Calculated properties

* tetragonal Cs$_2$RbTcO$_4$ (I$\bar{4}$2m, #121): DFT (LDA) (remark: doubtful: it includes the strain energy of another functional's geometry) enthalpy of mixing ΔH$_{mix}$ from the I$\bar{4}$2m end members Cs$_3$TcO$_4$ and Rb$_3$TcO$_4$ 15.10 meV per atom